Computed values

When Ta3Ir2Be7 [R-3m] is calculated with DFT-PBE, the formation energy is -0.3 eV/atom.